Mg<sub>2</sub>IrO<sub>4</sub> (110) surface in Imma, No. 74 | r2SCAN (remark: may be polar) | surface energy: 1.57 J/m²